Formula, Symmetry, System, Theory, Remark, Result
La2Be3As2P2, No. 38, -, SCAN, -, average DOS within approximately ±0.4 eV of the Fermi level 0.189 states/eV per atom
Mo2W2Nb, No. 107, "lead replacing molybdenum (next to 4 Nb and 4 W), 25% Pb substitution", r²SCAN, -, average DOS within approximately ±0.4 eV of the Fermi level 0.698 states/eV per atom
ThCr2Si2-type Pd2BaAs2, No. 139, "strontium replacing barium, sublattice concentration 1/5", r²SCAN, -, average DOS within approximately ±0.4 eV of the Fermi level 0.446 states/eV per atom
MoSiC2, No. 115, -, GGA-PBEsol, -, average DOS within approximately ±0.4 eV of the Fermi level 0.633 states/eV per atom
cubic SnNb3, -, -, GGA-PBEsol, doubtful, average DOS within approximately ±0.4 eV of the Fermi level 1.077 states/eV per atom
MoReTa2S8, No. 8, -, GGA-PBE, doubtful, average DOS within approximately ±0.4 eV of the Fermi level 0.234 states/eV per atom
Al4CuRu, No. 97, -, DFT-LDA, -, average DOS within approximately ±0.4 eV of the Fermi level 0.492 states/eV per atom
Pt2Si, No. 157, "neutral platinum-on-silicon antisite (site 2 of 2), 27-atom supercell", GGA-PBEsol, -, average DOS within approximately ±0.4 eV of the Fermi level 0.431 states/eV per atom
Sc2Ga2P3N, No. 139, -, WC, "doubtful: the average over energy may be far from the value at the Fermi level itself, and can even change the other way", average DOS within approximately ±0.4 eV of the Fermi level 0.222 states/eV per atom
GaInSe3, -, "lead replacing indium in a sheet, 25% Pb substitution", DFT-LDA, -, average DOS within approximately ±0.4 eV of the Fermi level 0.144 states/eV per atom
fcc Pd, -, -, LDA+SOC, doubtful, average DOS within approximately ±0.4 eV of the Fermi level 1.641 states/eV per atom
AgLi3, No. 225, "neutral silver-site vacancy, 32-atom supercell", vdW-DF-cx, -, average DOS within approximately ±0.4 eV of the Fermi level 0.371 states/eV per atom
Al2Mo, No. 65, "cadmium replacing aluminum (site 2 of 3), sublattice concentration 1/36", DFT-LDA, -, average DOS within approximately ±0.4 eV of the Fermi level 0.670 states/eV per atom
ordered Zr0.25Ti0.75N, No. 221, -, DFT-LDA, -, average DOS within approximately ±0.4 eV of the Fermi level 0.429 states/eV per atom
BiMg, No. 187, +1% biaxial strain in the (0001) plane, GGA-PBEsol, -, average DOS within approximately ±0.4 eV of the Fermi level 0.528 states/eV per atom
VNbO4, Imm2, "neutral O vacancy (next to 1 Nb and 2 V), 24-atom cell", DFT-LDA, -, average DOS within approximately ±0.4 eV of the Fermi level 0.413 states/eV per atom; spin polarization around the Fermi energy 52.38 %; cell spin magnetic moment 7.645 Bohr magnetons; highest spin magnetic moment among all atomic sites 1.479 Bohr magnetons
polydymite (Ni3S4), -, "neutral sulfur-site vacancy, 28-atom supercell", GGA-PBE, -, average DOS within approximately ±0.4 eV of the Fermi level 0.536 states/eV per atom
WNbO4, No. 187, -, DFT-LDA, doubtful, average DOS within approximately ±0.4 eV of the Fermi level 0.325 states/eV per atom
C40 NbSi2, No. 181, -, SCAN, -, average DOS within approximately ±0.4 eV of the Fermi level 0.304 states/eV per atom
Ru2LuSi2, No. 139, "indium replacing silicon, sublattice concentration 1/10", r2SCAN+rVV10, -, average DOS within approximately ±0.4 eV of the Fermi level 0.449 states/eV per atom
delta-MoN, No. 186, "neutral molybdenum-site vacancy (site 2 of 2), 32-atom supercell", r²SCAN, -, average DOS within approximately ±0.4 eV of the Fermi level 0.401 states/eV per atom
FeMg3B8, No. 65, "neutral magnesium-site vacancy (site 2 of 2), 24-atom supercell", GGA-PBE, -, average DOS within approximately ±0.4 eV of the Fermi level 0.342 states/eV per atom; spin polarization around the Fermi energy -11.80 %; cell spin magnetic moment 2.787 Bohr magnetons; highest spin magnetic moment among all atomic sites 1.523 Bohr magnetons
Hf2WTi2C5, R3m, "B substituting for C (site 1 of 5), 20% B", GGA-PBE, -, average DOS within approximately ±0.4 eV of the Fermi level 0.302 states/eV per atom
Ni2Fe, No. 139, "chromium replacing iron, sublattice concentration 1/9", GGA-PBE, doubtful, average DOS within approximately ±0.4 eV of the Fermi level 1.022 states/eV per atom; spin polarization around the Fermi energy -45.43 %; cell spin magnetic moment 27.87 Bohr magnetons; highest spin magnetic moment among all atomic sites 2.620 Bohr magnetons
AlInTi4C2, No. 187, -, DFT-LDA, -, average DOS within approximately ±0.4 eV of the Fermi level 0.371 states/eV per atom
NaAlSi, P4/nmm, -, TPSS, -, average DOS within approximately ±0.4 eV of the Fermi level 0.138 states/eV per atom
In2CO, No. 160, "neutral carbon-site vacancy, 28-atom supercell", GGA-PBE, -, average DOS within approximately ±0.4 eV of the Fermi level 0.155 states/eV per atom
Sn2HgAg5, No. 6, -, BLYP, doubtful: it relaxed to a cell whose proportions differ from the given one's by over 8%, average DOS within approximately ±0.4 eV of the Fermi level 0.334 states/eV per atom
ordered Sn0.125Ge0.625Si0.25, No. 156, "phosphorus replacing silicon (site 2 of 2), sublattice concentration 1/8", optB86b-vdW, -, average DOS within approximately ±0.4 eV of the Fermi level 0.149 states/eV per atom
rock-salt YSe, Fm-3m, "neutral Se interstitial, 32-atom cell", GGA-PBEsol, -, average DOS within approximately ±0.4 eV of the Fermi level 0.466 states/eV per atom
Ti3MoN2, Imm2, under -3% of biaxial strain in the (001) plane ({001} on the underlying tetragonal axes), r²SCAN, -, average DOS within approximately ±0.4 eV of the Fermi level 0.615 states/eV per atom
PtTaS3Te, -, 2D slab, r²SCAN, doubtful, average DOS within approximately ±0.4 eV of the Fermi level 0.418 states/eV per atom